## pristine TiN(100), surface Ti atom (bonded to 5 N, and to O of the adsorbate; level with the adsorbate-free surface's top heavy atom; one of 3 alike) beside reacted MeSO3H (split into CH3O2S (on Ti) and OH (on Ti)), 0.86 nm⁻² coverage
r2SCAN ΔSCF on r2SCAN+rVV10 geometries results
remark: its lab check passed, but had no case like this; other products may be lower
core-level Ti 2p3/2 binding-energy shift (relative to the substrate's own line): 0.43 eV
initial-state part of the Ti 2p3/2 shift (relative to the substrate's own line): 0.54 eV
final-state (screening) part of the Ti 2p3/2 shift (relative to the substrate's own line): -0.11 eV

## clean C54-TiSi2(001), surface Ti atom (bonded to 7 Si, and to C of the adsorbate; 0.1 Å above the adsorbate-free surface's top heavy atom) beside intact adsorbed AlMe3, 0.64 nm⁻² coverage
RPBE ΔSCF on r2SCAN+rVV10 geometries results
remark: its lab check passed, but had no case like this; the thin slab distorts; the surface is metastable, as it has a lower form; a bond of the surface opens
core-level Ti 2p3/2 binding-energy shift (relative to the substrate's own line): 0.67 eV

## anatase TiO2(001) hydroxylated to 4.7 terminal OH groups/nm², Ti atom (in C9H21O3Ti; bonded to 3 O, and to 2 O of the surface) of the adsorbed product of the step O-H* + Ti(OiPr)4 → O-Ti(OiPr)3* + iPrOH, 0.78 nm⁻² coverage
PBEsol ΔSCF on r2SCAN+rVV10 geometries results
remark: not checked against measurements; the real surface's full reconstruction is left out; the product may have lower forms; less sure for a transition metal in a compound
core-level Ti 2p3/2 binding-energy shift (relative to Ti bonded to 4 O in gaseous Ti(OiPr)4): 0.18 eV